DFT results

We ran ωB97M-V//ωB97X-D3(BJ) on gaseous Cp⁺ (cation of: cyclopentadienyl radical) and found that its 2S+1 (ground state) is 3. We ran ωB97M-V//ωB97X-D3(BJ) on gaseous Ir(SiH3)⁺ (rearranged, cation of: (silyl)iridium) and found that its 2S+1 (ground state) is 2. We ran ωB97M-V//ωB97X-D3(BJ) on gaseous Ni(MeCp)(OH)⁺ (cation of: hydroxo(methylcyclopentadienyl)nickel) (remark: spin-contaminated) and found that its 2S+1 (ground state) is 2. We ran ωB97M-V//PBE0-D3(BJ) on gaseous AuMe3(PF3) and found that its ground-state 2S+1 is 1. When gaseous PdCpF (name: (cyclopentadienyl)fluoropalladium) is calculated with ωB97M-V//ωB97X-D3(BJ) (remark: a ground state's spin is unsure), the 2S+1 (ground state) is 3. When gaseous Mo(CO)6 is calculated with ωB97M-V//PBE0-D3(BJ), the ground-state 2S+1 is 1. When gaseous MoClBr4⁻ (anion of: tetrabromochloromolybdenum) is calculated with ωB97M-V//ωB97X-D3(BJ), the 2S+1 (ground state) is 3. When gaseous W(N2) (name: (dinitrogen)tungsten) is calculated with ωB97M-V//ωB97X-D3(BJ) (remark: a ground state's spin is unsure), the 2S+1 (ground state) is 5. When gaseous In(MeCp)Me⁻ (rearranged, anion of: methyl(methylcyclopentadienyl)indium) is calculated with ωB97M-V//ωB97X-D3(BJ), the 2S+1 (ground state) is 1. We ran ωB97M-V//PBE0-D3(BJ) on gaseous Cu(allyl)2 and found that its ground-state 2S+1 is 2. When gaseous ZrI3⁻ (anion of: zirconium triiodide) is calculated with ωB97M-V//ωB97X-D3(BJ) (remark: a ground state's spin is unsure), the 2S+1 (ground state) is 3. When gaseous Pd(allyl)⁺ (cation of: (allyl)palladium) is calculated with ωB97M-V//ωB97X-D3(BJ), the 2S+1 (ground state) is 1.